Calculated properties

Task: estimate the DFT (LDA) result for MoOs2Al (Fm-3m).
Answer: C44 145.9 GPa, ν_H 0.326, longitudinal wave velocity of the polycrystalline aggregate 5.670 km s⁻¹, polycrystalline transverse sound velocity 2.881 km s⁻¹ and Θ_D (elastic) 398.8 K

Task: estimate the DFT-PBEsol result for manganese gallium nitride (Pm-3m) (biaxially strained by -0.8% in the (001) plane).
Answer: density of states N(E) averaged over approximately E_F ± 0.2 eV 0.658 states/eV per atom, spin polarisation in the vicinity of the Fermi level -27.07 %, highest spin moment of any atom 0.989 Bohr magnetons, strain energy 2.488 meV atom⁻¹ and mean biaxial stress (tension positive) -4.840 GPa
When unstrained Mn3GaN (cubic, Pm-3m) is measured, the ordered moment is 2.34 μB (for Mn, 4.2 K).

Q: What does DFT-PBE give for Zn3S2Te (I-4m2)?
A: The C33 is 79.77 GPa, the C44 is 36.68 GPa, the ν_H is 0.292, the longitudinal wave velocity of the polycrystalline aggregate is 4.537 km s⁻¹, the polycrystalline transverse sound velocity is 2.461 km s⁻¹ and the Θ_D (elastic) is 287.2 K.

Q: What does DFT-r2SCAN give for CsCl-type CuZr (under uniaxial strain of -0.8% in the [110] direction) (remark: doubtful)?
A: The net magnetization is 0.00 Bohr magnetons per atom.

Q: What does PET-OMat-S (machine-learned potential) give for Zn2SSe (P3m1) (under uniaxial strain of +3% in the [11-20] direction)?
A: The strain energy is 4.803 meV atom⁻¹ and the applied uniaxial stress (σ > 0 for tension) is 2.295 GPa.

Q: What does SCAN give for a freestanding sheet of tin monoxide (fixed CdO cell)?
A: The electron affinity (EA) is 3.19 eV.

Task: estimate the HSE06@PBE result for SnGe3Se4 (Pm) (+2% uniaxial strain along [100]).
Answer: theoretical direct gap E_g,dir 1.430 eV

Task: estimate the DFT-PBE result for LiInB2C2 (P-3m1).
Answer: density of states N(E) averaged over approximately E_F ± 0.2 eV 0.188 states/eV per atom